Simulation summary

When an O atom (bonded to 1 In, 1 Ga and 2 Zn at 1.91 to 2.35 Å) in amorphous InGaZnO4 (defect-free, quenched sample 7) is calculated with r2SCAN with semicore states (remark: such values missed their lab check; a learned potential made the glass), the ¹⁷O quadrupole coupling constant (C_Q) is -1.24 MHz.